Calculations on the reaction AsH3(g) → AsH2* + H* (dissociative adsorption) at the two atoms of one dimer (bare Ge and bare Ge) on clean Ge-terminated Si(001)-(2×1) (three Ge layers) (2.36 nm² supercell) with RPBE//r²SCAN+rVV10 (remark: not checked against measurements) yield a precursor-state adsorption energy before reaction (negative = bound) of -0.17 eV and a product energy referenced to the separated reactants of -0.93 eV.
With r²SCAN+rVV10, we obtain for the reaction Si3H8(g) → Si3H7* + H* (dissociative adsorption) at two bonded surface atoms (bare Si and bare Si) on (110)-oriented Si with an otherwise H-saturated surface (cell area 1.25 nm²) (remark: not checked against measurements) an energy of adsorption of the unreacted species (exothermic taken as negative) of -0.64 eV and a final-state energy referenced to the separated reactants of -2.52 eV.
Calculations on the reaction AlCl3(g) + H* → AlCl2* + HCl(g) (exchange with a surface group; the molecule's Cl atom bonds to the surface group's H atom, and the rest of the molecule stays on the surface) at a surface N adatom on AlN(0001)-2×2, N adatom structure, H-covered (1.00 nm² supercell) with ωB97M-V//r²SCAN+rVV10 (remark: not checked against measurements) yield a precursor-state adsorption energy before reaction (negative = bound) of -2.06 eV and an energy of the separated products relative to the separated reactants of 0.04 eV.
With HSE06-D3(BJ)//r²SCAN+rVV10, we obtain for the ligand transfer F* + Sn(acac)2 → acac* + SnF(acac), which hands acac to a top Zr atom (originally bonded to 5 F and 3 O) on fluorinated monoclinic ZrO2(-111), with 18.0 F per nm² (1.33 nm² cell) (remark: not checked against measurements; the starting site has a lower form; the surface is metastable, as it has a lower form) an adsorption energy of the unreacted molecule (negative = exothermic) of -0.96 eV, a ΔE (separated reactants → separated products) of -0.78 eV, an energy change from the separated reactants to the products as adsorbed, desorption not included of -2.18 eV and a desorption energy (E<sub>des</sub>) of the gas-phase product of 1.40 eV.
Calculations on the reaction N-H* + Ru(EtCp)(dmpd) → N-Ru(EtCp)* + Hdmpd (first ligand exchange; dmpd = 2,4-dimethylpentadienyl) on β-Si<sub>3</sub>N<sub>4</sub>(0001) terminated with 6.0 NH<sub>2</sub> and 6.0 NH groups per nm² (1.50 nm² supercell) with HSE06-D3(BJ)//r²SCAN+rVV10 (remark: not checked against measurements) yield a precursor-state adsorption energy before reaction (negative = bound) of -0.80 eV, an energy of the separated products relative to the separated reactants of 1.18 eV, an E<sub>rxn</sub> at the most stable site found (separated products vs. separated reactants) of 1.06 eV, an E<sub>rxn</sub> with the gaseous product still adsorbed, relative to the separated reactants of 0.69 eV and an E<sub>des</sub> of the gaseous product of 0.49 eV.
Calculations on the etch step (*NH)2(*O)Si(OH) + HF(g) → (*NH)(*O)SiF(OH) + *NH2 (HF breaking the Si-N back bond, with a neighbouring group of the surface as the proton's relay) on Si<sub>2</sub>N<sub>2</sub>O (amorphous, surface groups per nm²: 1.7 NH<sub>2</sub>, 3.4 OH, 3.4 NH) (Si center, neighbors before reaction O (1.62 Å), O (1.66 Å), N (1.70 Å) and N (1.73 Å), scission of the 1.70 Å bond, 1.18 nm² cell) with r²SCAN+rVV10 (remark: not checked against measurements; one patch of a glass that a learned potential made; one site of one small amorphous model; the surface is metastable, as it has a lower form) yield an adsorption energy of the pre-reaction complex (negative if exothermic) of -0.88 eV and an energy change on forming the product from the separated reactants at the most favourable site identified of -1.30 eV.
With rev-vdW-DF2//r²SCAN+rVV10, we obtain for the reaction O-H* + HfCp2Me2 → O-Hf(C5H5)2Me* + CH4 (first ligand exchange) on hydroxylated monoclinic HfO2(-111), with 2.3 terminal OH and 2.3 bridging OH per nm² (1.31 nm² cell) (remark: not checked against measurements) a precursor-state adsorption energy before reaction (negative = bound) of -0.91 eV, an energy of the separated products relative to the separated reactants of -2.33 eV, an E<sub>rxn</sub> at the most stable site found (separated products vs. separated reactants) of -2.47 eV, an E<sub>rxn</sub> with the gaseous product still adsorbed, relative to the separated reactants of -2.61 eV and an E<sub>des</sub> of the gaseous product of 0.28 eV.
Calculations on the reaction O-Zr(NMe2)3* + H → O-Zr(NMe2)2(NMeCH2)* + H2 (hydrogen abstraction by a radical; following O-H* + Zr(NMe2)4 → O-Zr(NMe2)3* + HNMe2; the grafted Zr is bonded to one O and one OH of the surface) on α-cristobalite SiO<sub>2</sub>(101) with 4.9 Q3 silanols (single Si-OH) per nm² (1.63 nm² supercell) with rev-vdW-DF2//r²SCAN+rVV10 (remark: not checked against measurements) yield a precursor-state adsorption energy before reaction (negative = bound) of -0.16 eV, an energy of the separated products relative to the separated reactants of -0.89 eV, an E<sub>rxn</sub> with the gaseous product still adsorbed, relative to the separated reactants of -0.99 eV and an E<sub>des</sub> of the gaseous product of 0.10 eV.
Calculations on the ligand transfer F* + Si(CH3)4 → CH3* + SiF(CH3)3, which hands CH3 to a top Ca atom (originally bonded to 7 F) on CaF<sub>2</sub>(111) surface (1.52 nm² supercell) with r²SCAN+rVV10 (remark: not checked against measurements) yield an adsorption energy of the unreacted molecule (negative = exothermic) of -0.35 eV, a ΔE (separated reactants → separated products) of 1.51 eV, an energy change from the separated reactants to the products as adsorbed, desorption not included of 0.99 eV and a desorption energy (E<sub>des</sub>) of the gas-phase product of 0.52 eV.
Calculations on the ligand transfer O* + Hacac → O-H* + acac*, which hands acac to a top Ga atom (originally bonded to 3 O) on bare β-Ga2O3(010) (1.37 nm² cell) with rev-vdW-DF2//r²SCAN+rVV10 (remark: not checked against measurements; the surface is metastable, as it has a lower form) yield an adsorption energy of the unreacted molecule (negative = exothermic) of -1.60 eV and an energy of reaction, separated reactants to product of -2.82 eV.
Calculations on the reaction O-H* + SiMe3(NMe2) → O-SiMe3* + HNMe2 (first ligand exchange) on Ge(100)-(2×1), with one OH and one H on each dimer, and every OH on the same side of the row (1.28 nm² cell) with ωB97M-V//r²SCAN+rVV10 (remark: not checked against measurements) yield a precursor-state adsorption energy before reaction (negative = bound) of -0.79 eV, an energy of the separated products relative to the separated reactants of -0.95 eV, an E<sub>rxn</sub> with the gaseous product still adsorbed, relative to the separated reactants of -1.29 eV and an E<sub>des</sub> of the gaseous product of 0.35 eV.
With HSE06-D3(BJ)//r²SCAN+rVV10, we obtain for the reaction O-H* + GaMe3 → O-GaMe2* + CH4 (first ligand exchange) on hydroxylated α-Al2O3(0001), with 15.3 bridging OH per nm² (1.37 nm² cell) (remark: not checked against measurements) a precursor-state adsorption energy before reaction (negative = bound) of -1.24 eV, an energy of the separated products relative to the separated reactants of -1.17 eV, an E<sub>rxn</sub> at the most stable site found (separated products vs. separated reactants) of -1.55 eV, an E<sub>rxn</sub> with the gaseous product still adsorbed, relative to the separated reactants of -1.39 eV and an E<sub>des</sub> of the gaseous product of 0.22 eV.
With HSE06-D3(BJ)//r²SCAN+rVV10, we obtain for the ligand transfer F* + HCl → Cl* + HF, which hands Cl to a top Hf atom (originally bonded to 6 F) on HfF<sub>4</sub>(100) surface (1.52 nm² supercell) (remark: not checked against measurements) an adsorption energy of the unreacted molecule (negative = exothermic) of -0.60 eV, a ΔE (separated reactants → separated products) of 0.15 eV, an energy change from the separated reactants to the products as adsorbed, desorption not included of -0.24 eV and a desorption energy (E<sub>des</sub>) of the gas-phase product of 0.38 eV.
Calculations on the etch step CH2F2(g) → CH2F (on 1 O and 1 Ti) + F (on 1 Ti) (CH2F2 breaking its C-F bond) on clean rutile TiO<sub>2</sub>(110) surface (1.15 nm² supercell) with rev-vdW-DF2//r²SCAN+rVV10 (remark: not checked against measurements; sensitive to the slab's thickness) yield an adsorption energy of the unreacted molecule (negative = exothermic) of -0.61 eV and an energy of reaction, separated reactants to product of -1.77 eV.
With RPBE//r²SCAN+rVV10, we obtain for the reaction InCH3(g) + H* → InH(CH3)* (insertion in a surface bond) at a surface P atom on H-covered, 2×2-reconstructed GaP(001) surface (every dimer bearing a single H, lateral cell area of 1.18 nm²) (remark: not checked against measurements) a precursor-state adsorption energy before reaction (negative = bound) of 0.16 eV and a product energy referenced to the separated reactants of -0.49 eV.
With HSE06-D3(BJ)//r²SCAN+rVV10, we obtain for the reaction SiH2Cl2(g) → SiHCl2* + H* (dissociative adsorption) at the two atoms of one dimer (bare Si and bare Si) on clean Si(001)-(2×1) with one subsurface Sn atom just below the reaction site (2.36 nm² supercell) (remark: not checked against measurements) a precursor-state adsorption energy before reaction (negative = bound) of -0.53 eV and a product energy referenced to the separated reactants of -2.47 eV.
With r²SCAN+rVV10, we obtain for the reaction AsH3(g) → AsH2* + H* (dissociative adsorption; AsH2 goes to the In atom and H to the P atom) at two top atoms that surface each other across a trough (bare In and bare P) on bare InP (110) surface (cell area 1.47 nm²) (remark: not checked against measurements) an energy of adsorption of the unreacted species (exothermic taken as negative) of -0.64 eV and a final-state energy referenced to the separated reactants of -0.75 eV.
With RPBE//r²SCAN+rVV10, we obtain for the reaction GeH4(g) → GeH3* + H* (dissociative adsorption) at the two atoms of one dimer (bare Si and bare Si) on clean Si(001)-(2×1) with one subsurface Sb atom just below the reaction site (2.36 nm² supercell) (remark: not checked against measurements) a precursor-state adsorption energy before reaction (negative = bound) of -0.01 eV and a product energy referenced to the separated reactants of -1.61 eV.
With rev-vdW-DF2//r²SCAN+rVV10, we obtain for the etch step CHF3(g) → CHF2 (on 2 Ru) + F (on 1 Al and 1 Ru) (CHF3 breaking its C-F bond) on clean RuAl(110) surface (1.00 nm² supercell) (remark: not checked against measurements; its electronic state is in doubt; r2SCAN+rVV10's magnetism here may be an artefact) an adsorption energy of the unreacted molecule (negative = exothermic) of -0.19 eV and an energy of reaction, separated reactants to product of -1.01 eV.
Calculations on the etch step *MgBr + HBr(g) → *MgBr-Br + H (on 1 O) (HBr splitting its H-Br bond; once the site has reacted with 1 HBr) on bare MgO(100) (1.41 nm² cell) with rev-vdW-DF2//r²SCAN+rVV10 (remark: not checked against measurements) yield an adsorption energy of the pre-reaction complex (negative if exothermic) of -0.67 eV.
With HSE06-D3(BJ)//r²SCAN+rVV10, we obtain for the reaction SiH4(g) → SiH3* + H* (dissociative adsorption) at the two atoms of one dimer (bare Ge and bare Ge) on clean Si0.75Ge0.25(001)-2×1, strained to the lattice of Si (−1.0%) (2.36 nm² cell) (remark: not checked against measurements; one random arrangement of the alloy) a precursor-state adsorption energy before reaction (negative = bound) of -0.51 eV and a product energy referenced to the separated reactants of -1.66 eV.